Simulation summary

compound & space group & case & functional & result \\
\hline
monoclinic GeSiN₂O & Cm, monoclinic & -2.25% biaxial strain in the (001) plane & DFT (PBE) & volume 12.6 Å³ per atom \\
monoclinic SnSi₅C₆ & Cm, monoclinic & - & TPSS & mean electron effective mass 0.39 electron masses \\